First-principles data

Q: What does r2SCAN+rVV10 give for the reaction Si-O + HF → Si-F + H-O of one molecule with one Si-O bond in organosilicate glass (SiCOH) with CH2 as a quarter of its bridges (modelled as Si32C16O48H32) (at one 1.62 Å bond picked as typical, with the attacked Si bonded to 4 O, and the leaving O to 2 Si at an angle of 144° to the bond) (remark: barely checked against measurements; the glass is a bond-switching model; probably about 0.2 eV too low, to judge by coupled cluster on molecules)?
A: The TS energy (relative to the isolated molecule and bare glass) is 0.93 eV and the energy barrier relative to the most stable pre-reaction complex at the bond is 1.43 eV.

Q: What does binary-encounter-Bethe (BEB) theory on Hartree-Fock orbitals with an ωB97M-V threshold give for gaseous Mo(C6H6)2 (name: bis(benzene)molybdenum) (remark: not checked against measurements; Hartree-Fock's electronic state may differ from DFT's)?
A: The maximum total electron ionization cross section σ_max is 35.7 Å² and the electron energy at the peak of the ionisation cross section is 67 eV.

Q: What does r2SCAN on r2SCAN+rVV10 geometries give for an interstitial proton bonded to nitrogen at a (101̄0)-oriented 180° domain wall of wurtzite AlN (zigzag inversion domain boundary (IDB*), charge state q = +1, one defect per 93 Å² of wall) (remark: not checked against measurements; the defect partly reverses its neighbours; uncorrected for its images' field, which can attract the wall)?
A: The E_b to the domain wall (positive if attractive) is 0.525 eV and the magnitude of the defect energy difference between the two domains is 0.000 eV.

Q: What does ωB97X-D3(BJ) give for the product complex that precedes separation into SiCl₃(CH₂CHCH₃) and Si(OH)(OSiH₃)₃ in the vapor-phase SiCl₃(CH₂CH₂CH₃) + Si(O)(OSiH₃)₃ reaction (doublet; second reactant: a molecular model of a non-bridging oxygen, which is an Si-O radical; surface modeled: silica)?
A: The interatomic distance R(C-H) for the bond cleaved during the reaction is 5.25 Å, the Mayer bond order (MBO) of the C–H bond cleaved during the reaction is 0.00, the O–H separation for the bond created by the reaction is 0.96 Å and the O-H MBO (bond formed on reaction) is 0.92.

Task: estimate the ωB97M-V//ωB97X-D3(BJ) result for the gas-phase dissociation CH2FCN⁻ (much stretched) → CH2CN + F⁻ (parent molecule: fluoroacetonitrile) (remark: not checked against measurements).
Answer: dissociation energy at 0 K 0.90 eV

Q: What does RPA@PBEsol//r2SCAN+rVV10 give for EtSH adsorbed on fluorinated monoclinic HfO2(001), with 7.6 bridging F per nm² (molecular adsorption, coverage 0.95 nm⁻²) (remark: not checked against measurements; one of several forms of this termination; the surface is metastable, as it has a lower form)?
A: The adsorption energy, defined as E(adsorbate/surface) − E(surface) − E(free adsorbate) is -1.03 eV.

Task: estimate the HSE06 on r2SCAN geometries result for an O atom (bonded to 1 In, 1 Ga and 1 Zn; 3.54 Å from the defect) at an O vacancy holding one H (charge -1; as H on metal; the missing O was bonded to 2 Ga and 1 Zn; nearest metals Ga at 2.0 Å, Ga at 2.2 Å, In at 2.6 Å, Zn at 2.6 Å and Ga at 3.3 Å) in underdense amorphous InGaZnO₄ of density 5.24 g/cm³ (remark: such values missed their lab check; a learned potential made the glass; it may ionize in a larger cell; metals trap two of the electrons, and in HSE06 such forms are almost never as stable as charge +1).
Answer: nuclear quadrupole coupling constant C_Q of ¹⁷O 6.51 MHz

Task: estimate the LAK + defect scattering theory result for Cl on Al's site in Al3Zr (space group I4/mmm) (the 4d Al site, D023 structure) (remark: not checked against measurements).
Answer: direction-averaged residual resistivity per atomic percent in the dilute limit 40.4 μΩ cm per at.%

Task: estimate the HSE06-D3(BJ)//r2SCAN+rVV10 with a CCSD(T) cluster correction result for the etch step (*O)2Si(CH3)2 + HF(g) + HF(g) → (*O)2SiF(CH3) + CH4(g) + HF(g) (HF replacing CH3, with a second HF as the proton's relay) on amorphous SiO2 with 4.1 Si-CH3 per nm² (at the Si that starts bonded to O at 1.64, O at 1.65, C at 1.84 and C at 1.85 Å, whose 1.85 Å bond breaks, 1.45 nm² cell) (remark: not checked against measurements; may include the release of crowding strain; one patch of a glass that a learned potential made; one site of one small amorphous model).
Answer: ΣE(isolated products) − ΣE(isolated reactants) -1.62 eV and energy of reaction from infinitely separated reactants to surface-bound products prior to desorption -2.11 eV

Task: estimate the r2SCAN+rVV10 result for the reaction MoO2Cl2 → MoO2Cl2* (between the inhibitors) at a full inhibitor layer of ethanethiol (bound by EtSH → C2H5S* + ½ H2; 5.9 per nm²) on clean (110) surface of molybdenum (1.54 nm² periodic slab model) (remark: not checked against measurements; the adsorbed precursor is ionized, so this holds only at about one per cell; the inhibitors move aside, over an unknown barrier; the top may be a constrained point on the way into the layer).
Answer: E_a from the adsorbed state 0.77 eV

Q: What does CCSD(T)//ωB97X-D3(BJ) give for the homogeneous gas reaction in which WF₆ and Al(C₂H₅)₃ swap ligands to yield W(C₂H₅)F₅ and Al(C₂H₅)₂F (remark: not checked against measurements)?
A: The heat of reaction ΔH at 298 K is -57.1 kJ mol⁻¹.

Q: What does RPBE//rev-vdW-DF2 give for the ligand-dissociation step Ru(cyclo[CH₂CHCHCHCHCH])(CO)₃* ⟶ Ru(CO)₃* + cyclo[CH₂CHCHCHCHCH]* at the Ru(101̄1) surface (remark: the barrier may be too low, as DFT didn't follow the whole path; the top lies below the separated reactants or products)?
A: The activation barrier relative to the adsorbed reactant is -0.01 eV.